Computed values

We ran r2SCAN+SOC on a neutral Pb vacancy defect ($\mathrm{Vac_{Pb}}$) in rhombohedral Pb$_{2}$CdSnSe$_{4}$ [No. 166] (32 atoms per supercell, pure elements as reference) (remark: doubtful: it includes the strain energy of another functional's geometry) and found that its formation energy is 1.2 eV.
We ran PBEsol on Zr3Ti4N7 [R-3m] and found that its density of states within about 0.4 eV of the Fermi level is 0.371 states/eV per atom.